{"formula": "rhombohedral CsLaTe2 (11-20)", "sg": "R-3m", "case": "9.4 Å film", "xc": "HSEsol", "conduction band minimum below the vacuum level [eV]": 2.37}
{"formula": "HfCo6Si6", "sg": "P6/mmm", "case": "Fe substituting for Co, 16.7% Fe", "xc": "r²SCAN", "electronic density of states near the Fermi level (within about 0.4 eV) [states/eV per atom]": 0.542, "spin polarization P close to the Fermi level [%]": -11.73, "net spin magnetisation per cell [μ_B]": 2.08, "maximum atom-resolved spin moment [μ_B]": 1.586}
{"formula": "Ti5In4Al", "sg": "P4/mmm", "case": "(110) surface, 8.3 Å film", "xc": "r2SCAN+rVV10", "electronic density of states near the Fermi level (within about 0.2 eV) [states/eV per atom]": 1.091}
{"formula": "orthorhombic MnFeB2 (010)", "sg": "Amm2", "case": "4.3 Å film", "xc": "PBEsol", "surface formation energy [J/m^2]": 3.81}
{"formula": "Si2Te2I", "sg": "P-1", "case": "sheet, 1 layer", "xc": "SCAN", "computed VBM–CBM gap [eV]": 1.74}
{"formula": "In3AlO6", "sg": "P-6m2", "case": "(11-20) surface, 6.8 Å film", "xc": "vdW-DF3-opt2", "ionisation energy [eV]": 6.24}
{"formula": "D022 VAl3", "sg": "I4/mmm", "case": "Pd substituting for V, 1 in 9", "xc": "r2SCAN+SOC", "substitution energy E_sub [eV]": 0.24}
{"formula": "monoclinic Sc3PTe", "sg": "P21/m", "case": "Br dopant on a Te site, 1 in 6", "xc": "PBEsol", "remark": "doubtful: it relaxed to a cell whose proportions differ from the given one's by over 8%", "electronic density of states near the Fermi level (within about 0.4 eV) [states/eV per atom]": 0.819}
{"formula": "PdPt5B4", "sg": "C2", "xc": "PBEsol", "electronic density of states near the Fermi level (within about 0.4 eV) [states/eV per atom]": 0.148, "Voigt–Reuss–Hill shear modulus [GPa]": 83.29, "Hill-averaged Young's modulus [GPa]": 225.3, "highest Gamma-point phonon wavenumber of the calculated cell [cm^-1]": 601.6, "excess enthalpy over a mechanical mixture of R-3c Pt3B2 and R-3c Pd3B2 [meV/atom]": -9.362, "isotropic Poisson ratio (VRH)": 0.352}
{"formula": "monoclinic ZrSn3S8", "sg": "Cm", "xc": "HSE06+D3(BJ)", "computed VBM–CBM gap [eV]": 1.10}
{"formula": "triclinic BaSn2Te3 (010)", "sg": "P-1", "case": "7.0 Å film", "xc": "GW (G₀W₀@r2SCAN)", "computed VBM–CBM gap [eV]": 1.48}
{"formula": "Sr4BiBr5", "sg": "C2/m", "case": "neutral Br vacancy (site 2 of 3), 30-atom cell", "xc": "r²SCAN", "average outward displacement of the defect's nearest neighbors [Å]": -0.024, "maximum host-atom displacement Δr_max [Å]": 0.075}